{"formula": "cadmium telluride (CdTe)", "case": "(110) slab, 4.6 Å thick film", "xc": "PET-MAD-S 1.6 (machine-learned potential)", "surface energy per unit area [J m-2]": 0.24}